Calculated properties

Compound  System  Functional  Remark  Mo–O distance of the forming or breaking bond in the activated complex [angstrom]  Cl–Al distance of the forming or breaking bond in the activated complex [angstrom]  Mo–Cl distance of the forming or breaking bond in the activated complex [angstrom]  O–Al distance of the forming or breaking bond in the activated complex [angstrom]
a-Al2O3 slab with 7.2 surface OH per nm²  reaction [C2H3O2]* + MoOCl4 → Cl* + [C2H3O2]MoOCl3* at a full inhibitor layer of acetic acid (bound by AcOH + OH* → C2H3O2* + H2O; 5.4 per nm²), supercell area of 1.11 nm²  r²SCAN+rVV10  an unconfirmed saddle; one patch of a glass that a learned potential made; other bonds change too; the reference layer relaxed to a lower form; the slab has a lower form  2.30  2.29  3.60  2.54